Calculated properties

Crystal; Space group; Functional; Bulk modulus B [GPa]
trigonal Ni3Zr4S8; P3m1, No. 156; r2SCAN; 94
orthorhombic WRu8Pt; Amm2, No. 38; r2SCAN; 335
trigonal K2GeTeO6; P-31c, No. 163; r2SCAN+rVV10; 90
orthorhombic Rb3Mg2HgBi3; Pmmn, No. 59; r2SCAN+rVV10; 22